First-principles data

We ran r2SCAN+rVV10 on monoclinic SiSO4 (P21, No. 4) and found that its calculated least direct gap is 3.27 eV.
We ran r2SCAN+U on monoclinic BaCuFeO3 (P2/c, No. 13) and found that its calculated least direct gap is 1.55 eV.
We ran HSE06 on orthorhombic BeB4C2N2 (Pnma, No. 62) and found that its calculated least direct gap is 1.31 eV.
When NaCoTaO4 (Pbcn) is calculated with r2SCAN+U, the calculated least direct gap is 3.10 eV.
When tetragonal lithium nitridoferrate(III) (Li3FeN2) (I-42d, No. 122) is calculated with HSE06, the calculated least direct gap is 3.22 eV.
We ran r2SCAN+U on monoclinic Sm2Cu3O6 (C2/m, No. 12) (remark: 4f levels left out) and found that its calculated least direct gap is 1.43 eV.
When orthorhombic NiFe2SnO6 (Pnnm, No. 58) is calculated with r2SCAN+U, the calculated least direct gap is 2.20 eV.
We ran r2SCAN+rVV10 on monoclinic InZrSbO6 (P21, No. 4) and found that its calculated least direct gap is 2.03 eV.